{"formula": "decomposition of surface-bound CHC to surface-bound C2 and H on Ru(0001) with 3.9 coadsorbed CN per nm²", "case": "slab area 1.02 × 10⁻¹⁴ cm² per cell", "xc": "RPBE//rev-vdW-DF2", "ETS − EIS, with the adsorbed reactant as initial state [eV]": 1.45, "reverse reaction barrier with respect to separately adsorbed products [eV]": 0.60, "change in apparent activation energy relative to the clean surface, both measured from the gas phase [eV]": 0.71}